First-principles data

[transition-state theory on HSE06-D3(BJ)//r²SCAN+rVV10] OH-terminated amorphous HfO2 (6.7 OH nm⁻²), reaction O-H* + Hf(NMe2)4 → O-Hf(NMe2)3* + HNMe2 (Hf(NMe2)4 = tetrakis(dimethylamido)hafnium) at a full inhibitor layer of benzenethiol (bound by PhSH + OH* → C6H5S* + H2O; 4.2 per nm²), less one molecule per cell,, 10 Pa gas pressure, 1.19 nm² cell (remark: not checked against measurements; a surface atom is drawn up, over an unknown barrier; from a constrained structure, not a true saddle; one patch of a glass that a learned potential made; with estimated vibrations): log10 of the rate constant from the adsorbed state in s⁻¹ at 250 °C = -4.8
[transition-state theory on optB88-vdW//r²SCAN+rVV10] amorphous Si3N4 surface with 4.3 NH2 nm⁻² and 4.3 NH nm⁻², reaction Mo(CO)6 → MoC6O6(NH2)* (in which the surface's Si-N bond parts, with what it took from the surface in brackets) at a full inhibitor layer of butanal (bound by butanal → C4H8O*; 0.9 per nm²), 10 Pa gas pressure, 1.16 nm² cell (remark: not checked against measurements; from a constrained structure, not a true saddle; its edge-sharing tetrahedra may be unusually reactive; one patch of a glass that a learned potential made; the slab has a lower form; with estimated vibrations): log10 of the rate constant from the adsorbed state in s⁻¹ at 250 °C = -1.8